Simulation summary

Calculations on SiBrI2(ads) on the mixed Si–Ti termination of C54-TiSi2(131) (unit cell edges a < b < c) with rev-vdW-DF2 (remark: some starts fell apart, so it may be short-lived) yield a nearest-neighbour Si_ads–Ti_surf distance of 2.54 Å, a shortest bond from adsorbate Si to surface Si of 2.86 Å, a nearest-neighbour I_ads–Ti_surf distance of 2.71 Å, a bromine–silicon bond length in the adsorbate of 2.27 Å and a maximum Si-I bond length within the adsorbate of 2.90 Å.